Simulation summary

We ran DFT-PBEsol on HgCs₂ClBr₃ (space group Immm) and found that its orientationally averaged effective hole mass (harmonic average) is 0.563 m₀, its Hill shear modulus is 5.29 GPa, its Young's modulus E in the Hill approximation is 14.29 GPa, its Poisson's ratio (Hill) is 0.349 and its longitudinal wave velocity of the polycrystalline aggregate is 2.202 km s⁻¹.